Computed values

hexagonal MgLi5 in No. 189 | HSE12 | calculated VBM–CBM gap: 0.0 eV